Computed values

molybdenum mononitride (MoN) (Pnma), silicon diffusion by exchange with a vacancy, Mo-site substitution plus Mo vacancy, b < c < a cell convention | PBEsol on r2SCAN geometries (remark: not checked against measurements; the perfect host can distort, which makes this less sure; a structure wasn't relaxed in its final electronic state; activation energies built on it missed their lab check) | migration barrier (along [010]) 3.37 eV | upper bound on the migration barrier (in all three dimensions) 3.68 eV | top of the highest hop in which the guest moves (above the lowest guest-vacancy pair) 3.37 eV
elementary step CH2CC* → CHCC* + H* at the Al/Ni-terminated (110) surface of NiAl | rev-vdW-DF2 (remark: this method missed its lab check) | activation barrier from the adsorbed reactant 1.28 eV
Mg-Ta co-doped wurtzite AlN with 25% Mg and 12.5% Ta on the cation sites, (0001) film, +3% biaxial strain, one Al30Mg12Ta6N48 SQS | LDA (remark: not checked against measurements) | lattice constant a 3.297 Å | lattice constant c 4.776 Å
WSi2 (I4/mmm), free-standing 0.39 nm thick (001) film, 3 atomic layers, both faces Si-terminated and cut 1.29 Å above the next W layer, 300 K, current along [010] | RPBE on rescaled r2SCAN geometries (remark: not checked against measurements; a lower magnetic state may have been missed) | ballistic conductance per width 7.36 G₀/nm | ballistic conductance per cross-sectional area 1.45 ×10¹⁵ S/m² | ratio to the bulk's ballistic conductance per area 11.1 | ratio to the bulk's conductivity (at the same constant relaxation time) 8.69
amorphous HfO2 with 6.7 OH/nm², reaction OH* + CF3C2H4SH → C3H4F3S* + H2O, lateral cell area 1.19 nm², under 10 Pa of gas | transition-state theory on r2SCAN+rVV10 (remark: this method missed its lab check on sticking probabilities; one patch of a glass that a learned potential made; with estimated vibrations) | log10 of the prefactor of the reaction from the adsorbed state in s⁻¹ (250 °C) 13.6 | log10 of the rate constant of the reaction from the adsorbed state in s⁻¹ (250 °C) 12.9
orthorhombic nickel monosilicide (Pnma), missing nickel atom | GGA-PBEsol (remark: not checked against measurements) | relaxation volume -4.5 Å³ | slope of the formation energy with tensile biaxial strain in the (001) plane 61 meV/% | slope of the formation energy with tensile strain under uniaxial stress along [100] 3 meV/%
bare, unpassivated (110) RuAl, Cl atom (bonded to Al and 2 Ru of the surface; one of 2 alike) of reacted WCl6 (split into Cl4W (on Al and Ru) and 2 × Cl (on Al and Ru)), areal coverage of 1.00 per square nanometer | RPBE ΔSCF on r2SCAN+rVV10 geometries (remark: not checked against measurements; other products may be lower) | core-level Cl 2p3/2 binding-energy shift (relative to Cl bonded to W in gaseous WCl6, after adding the adsorbate-free surface's work function) -2.16 eV
amorphous Al2O3 surface with OH groups at a density of 7.2 nm⁻², following the adsorption step Ru(PhEt)(Et-chd) + O-H* → O-Ru(PhEt)(Et-chd·H)*, reaction Ru(PhEt)(Et-chd·H)* + H2 → RuH(PhEt)* + Et-chd·H2, lateral cell area 1.11 nm², under 10 Pa of gas | transition-state theory on ωB97M-V//r2SCAN+rVV10 (remark: not checked against measurements; a higher saddle may lie on the way; a lower path may exist; its electronic state is in doubt; one patch of a glass that a learned potential made; the slab has a lower form; with estimated vibrations) | log10 of the net rate per site in s⁻¹, ignoring competing reactions (150 °C) -14.9 | log10 of the net rate per site in s⁻¹, ignoring competing reactions (250 °C) -11.4 | log10 of the net rate per site in s⁻¹, ignoring competing reactions (350 °C) -8.9 | log10 of the net rate per site in s⁻¹, ignoring competing reactions (450 °C) -7.1